Crystal & Symmetry & System & Method & Electron affinity χ [eV] \\
\hline
Ti$_{2}$Pt$_{3}$Se$_{10}$ & C2/m, no. 12 & two-dimensional crystal, 2 layers thick & DFT-LDA & 5.29 \\